At the r2SCAN+D3(BJ) level, In<sub>2</sub>O (space group R-3m, no. 166) shows a crystallographic density D<sub>x</sub> of 6.846 g cm⁻³, a mean nearest-neighbour (NN) spacing of 2.410 angstrom, a length of lattice vector a of 3.172 angstrom, a lattice parameter c of 41.02 angstrom and an avg. NN distance at the In site (3 neighbors) of 2.413 angstrom. As measured, In2O (phase not stated) has a density of 6.99 g/cm³. At the DFT-PBEsol level, NaMg2InSe4 (space group Aem2) shows a crystallographic density D<sub>x</sub> of 3.717 g cm⁻³, a mean nearest-neighbour (NN) spacing of 2.582 angstrom, a length of lattice vector a of 8.567 angstrom, a unit-cell edge length b of 8.556 angstrom and a lattice parameter c of 12.24 angstrom. According to r2SCAN+rVV10, In<sub>2</sub>HfBr<sub>5</sub>I (space group I4mm, no. 107) has a crystallographic density D<sub>x</sub> of 5.127 g cm⁻³, a mean nearest-neighbour (NN) spacing of 2.797 angstrom, a length of lattice vector a of 7.348 angstrom, a lattice parameter c of 11.21 angstrom and an avg. NN distance at the In site (14 neighbors) of 3.866 angstrom. According to DFT-PBEsol, RbAgC<sub>2</sub> (space group P4<sub>2</sub>/mmc, no. 131) has a crystallographic density D<sub>x</sub> of 3.443 g cm⁻³, a mean nearest-neighbour (NN) spacing of 1.945 angstrom, a length of lattice vector a of 5.218 angstrom, a lattice parameter c of 7.701 angstrom and an avg. NN distance at the Rb site (8 neighbors) of 3.302 angstrom. According to DFT-r2SCAN, BaGaCuS<sub>3</sub> (space group Cmcm, no. 63) has a crystallographic density D<sub>x</sub> of 4.909 g cm⁻³, a mean nearest-neighbour (NN) spacing of 2.470 angstrom, a length of lattice vector a of 3.825 angstrom, a unit-cell edge length b of 13.12 angstrom, a lattice parameter c of 9.890 angstrom and an avg. NN distance at the Ga site (6 neighbors) of 2.554 angstrom. According to DFT-r2SCAN, GaVO4 (space group P2/c) has a crystallographic density D<sub>x</sub> of 5.286 g cm⁻³, a mean nearest-neighbour (NN) spacing of 1.815 angstrom, a length of lattice vector a of 4.445 angstrom, a unit-cell edge length b of 5.469 angstrom, a lattice parameter c of 4.773 angstrom and a conventional-cell β of 90.53 deg. According to DFT-r2SCAN, BaLuAuS2Te (space group Cmcm) has a crystallographic density D<sub>x</sub> of 7.007 g cm⁻³, a mean nearest-neighbour (NN) spacing of 2.707 angstrom, a length of lattice vector a of 4.108 angstrom, a unit-cell edge length b of 14.78 angstrom, a lattice parameter c of 10.95 angstrom and an avg. NN distance at the Au site (4 neighbors) of 2.623 angstrom. According to r2SCAN+rVV10, Ti<sub>2</sub>SnHfS<sub>8</sub> (space group P3m1, no. 156) has a crystallographic density D<sub>x</sub> of 4.276 g cm⁻³, a mean nearest-neighbour (NN) spacing of 2.490 angstrom, a length of lattice vector a of 3.538 angstrom, a lattice parameter c of 23.26 angstrom and an avg. NN distance at the Hf site (6 neighbors) of 2.519 angstrom. According to DFT-r2SCAN, Ga<sub>2</sub>Al<sub>2</sub>B<sub>3</sub>N<sub>7</sub> (space group R3m, no. 160) has a crystallographic density D<sub>x</sub> of 4.379 g cm⁻³, a mean nearest-neighbour (NN) spacing of 1.700 angstrom, a length of lattice vector a of 2.914 angstrom, a lattice parameter c of 50.11 angstrom and a mean first-shell distance at the N site of 1.785 angstrom. At the DFT-r2SCAN level, TaTiRu<sub>3</sub>Co<sub>3</sub> (space group P-4m2, no. 115) shows a crystallographic density D<sub>x</sub> of 11.38 g cm⁻³, a mean nearest-neighbour (NN) spacing of 2.617 angstrom, a length of lattice vector a of 3.728 angstrom, a lattice parameter c of 7.445 angstrom and an avg. NN distance at the Ti site (12 neighbors) of 2.649 angstrom. According to DFT-r2SCAN, Rb<sub>3</sub>CrTe<sub>4</sub> (space group I-43m, no. 217) ((001)-plane biaxial strain: -0.5%) has a crystallographic density D<sub>x</sub> of 4.091 g cm⁻³, a mean nearest-neighbour (NN) spacing of 2.915 angstrom, a minimum distance from Cr to its nearest neighbors of 2.527 angstrom, a longest Cr–X distance (X = first-shell neighbor) of 2.527 angstrom and a lattice strain perpendicular to the (001) planes of 0.287 %. At the HSE06+D3 level, BiCl3 (space group Pmmn) shows a crystallographic density D<sub>x</sub> of 4.344 g cm⁻³, a mean nearest-neighbour (NN) spacing of 2.736 angstrom, a length of lattice vector a of 3.710 angstrom, a unit-cell edge length b of 6.999 angstrom, a lattice parameter c of 9.285 angstrom and an avg. NN distance at the Bi site (6 neighbors) of 2.739 angstrom. As measured, BiCl3 (phase not stated) has a density of 4.75 g/cm³ (298 K). According to DFT-r2SCAN, PtPdV<sub>6</sub>Si<sub>4</sub> (space group Pm, no. 6) has a crystallographic density D<sub>x</sub> of 7.444 g cm⁻³, a mean nearest-neighbour (NN) spacing of 2.465 angstrom, a length of lattice vector a of 5.248 angstrom, a unit-cell edge length b of 4.039 angstrom, a lattice parameter c of 7.599 angstrom and a conventional-cell β of 94.85 deg. According to DFT-r2SCAN, Ti<sub>3</sub>Ni<sub>3</sub>PtP<sub>4</sub> (space group Cm, no. 8) has a crystallographic density D<sub>x</sub> of 6.388 g cm⁻³, a mean nearest-neighbour (NN) spacing of 2.343 angstrom, a length of lattice vector a of 7.782 angstrom, a unit-cell edge length b of 7.821 angstrom, a lattice parameter c of 6.663 angstrom and a conventional-cell β of 125.0 deg. At the DFT-r2SCAN level, MnPt<sub>2</sub>Ga (space group Fm-3m, no. 225) shows a crystallographic density D<sub>x</sub> of 14.43 g cm⁻³, a mean nearest-neighbour (NN) spacing of 2.680 angstrom, a length of lattice vector a of 6.189 angstrom and an avg. NN distance at the Pt site (8 neighbors) of 2.680 angstrom. Experimentally, it has a = 6.16 Å (L21, 298 K). According to HSE06+D3, LaFBr<sub>2</sub> (space group R3m, no. 160) has a crystallographic density D<sub>x</sub> of 4.813 g cm⁻³, a mean nearest-neighbour (NN) spacing of 2.773 angstrom, a length of lattice vector a of 4.206 angstrom, a lattice parameter c of 21.46 angstrom and an avg. NN distance at the Br site (6 neighbors) of 3.118 angstrom. At the DFT-PBEsol level, ScCuF6 (space group R-3m) shows a crystallographic density D<sub>x</sub> of 4.532 g cm⁻³, a mean nearest-neighbour (NN) spacing of 1.929 angstrom, a length of lattice vector a of 6.524 angstrom, a lattice parameter c of 6.635 angstrom and an avg. NN distance at the Sc site (12 neighbors) of 2.443 angstrom. According to DFT-PBEsol, BaBiO<sub>3</sub> (space group Fm-3m, no. 225) has a crystallographic density D<sub>x</sub> of 7.919 g cm⁻³, a mean nearest-neighbour (NN) spacing of 2.350 angstrom, a length of lattice vector a of 8.713 angstrom and a shortest interatomic distance involving Bi of 2.164 angstrom. Measurements on BaBiO3 (orthorhombic) find a density of 7.88 g/cm³. At the rev-vdW-DF2 level, InAs<sub>7</sub>O<sub>12</sub> (space group P1, no. 1) shows a crystallographic density D<sub>x</sub> of 4.703 g cm⁻³, a mean nearest-neighbour (NN) spacing of 1.832 angstrom, a length of lattice vector a of 5.525 angstrom, a unit-cell edge length b of 6.746 angstrom, a lattice parameter c of 7.915 angstrom and an avg. NN distance at the In site (3 neighbors) of 2.079 angstrom. According to HSE06+D3, P<sub>2</sub>Se<sub>3</sub>S (space group Cm, no. 8) has a crystallographic density D<sub>x</sub> of 3.913 g cm⁻³, a mean nearest-neighbour (NN) spacing of 2.224 angstrom, a length of lattice vector a of 14.67 angstrom, a unit-cell edge length b of 3.654 angstrom, a lattice parameter c of 12.15 angstrom and a conventional-cell β of 120.4 deg. According to DFT-r2SCAN, In<sub>3</sub>Ga<sub>4</sub>N<sub>3</sub>As<sub>4</sub> (space group R3m, no. 160) has a crystallographic density D<sub>x</sub> of 5.814 g cm⁻³, a mean nearest-neighbour (NN) spacing of 2.263 angstrom, a length of lattice vector a of 3.797 angstrom, a lattice parameter c of 66.24 angstrom and an avg. NN distance at the N site (4 neighbors) of 2.212 angstrom. At the DFT-r2SCAN level, Pd<sub>5</sub>Hf (space group Cmmm, no. 65) shows a crystallographic density D<sub>x</sub> of 12.64 g cm⁻³, a mean nearest-neighbour (NN) spacing of 2.773 angstrom, a length of lattice vector a of 3.994 angstrom, a unit-cell edge length b of 11.71 angstrom, a lattice parameter c of 3.992 angstrom and an avg. NN distance at the Hf site (12 neighbors) of 2.792 angstrom. At the DFT-r2SCAN level, Na<sub>2</sub>AgPd<sub>3</sub>Al<sub>4</sub> (space group P-4m2, no. 115) shows a crystallographic density D<sub>x</sub> of 5.125 g cm⁻³, a mean nearest-neighbour (NN) spacing of 2.640 angstrom, a length of lattice vector a of 4.315 angstrom, a lattice parameter c of 10.11 angstrom and an avg. NN distance at the Na site (18 neighbors) of 3.364 angstrom. According to DFT-r2SCAN, MnRh<sub>2</sub>Ga (space group I4/mmm, no. 139) has a crystallographic density D<sub>x</sub> of 10.02 g cm⁻³, a mean nearest-neighbour (NN) spacing of 2.610 angstrom, a length of lattice vector a of 4.262 angstrom, a lattice parameter c of 6.027 angstrom and an avg. NN distance at the Mn site (12 neighbors) of 2.745 angstrom.